DFT results

(11$\bar{2}$0) 6R-CaSi$_{2}$ surface, 5.8 Å film | GGA-PBEsol | surface energy per unit area 0.89 J/m²
(100) GaAu$_{4}$Hf surface in Cmmm, 9.8 Å film | r²SCAN | surface energy per unit area 1.02 J/m²
(110) ZrHfCSi surface in P4/mmm, 10.0 Å film | SevenNet-0 (machine-learned potential) | surface energy per unit area 0.65 J/m²
UHg2 in P6/mmm, (11-20) surface, 7.6 Å film | LDA (remark: doubtful: it includes the strain energy of another functional's geometry) | surface energy per unit area 1.24 J/m²